DFT results

- SiFCH₃* → CH₃* + SiF* on the Si-terminated HfSi(210) surface (b < c < a): rev-vdW-DF2 C–Si distance in the transition state, breaking bond 3.09 Å, modulus of the imaginary harmonic frequency of the transition structure on a rigid slab 35 cm^-1, net QTAIM charge on the adsorbate in the transition state -0.71 e, zero-point energy contribution to the forward activation barrier -0.07 eV
- surface step SiBrCH₃* → CH₃* + SiBr* on silicon/titanium-terminated C54-TiSi₂(131), cell axes a < b < c: rev-vdW-DF2 (remark: the saddle has no imaginary mode on a rigid slab; the barrier may be too low, as DFT didn't follow the whole path) C–Si distance in the transition state, breaking bond 3.16 Å, net QTAIM charge on the adsorbate in the transition state -0.78 e, zero-point energy contribution to the forward activation barrier -0.08 eV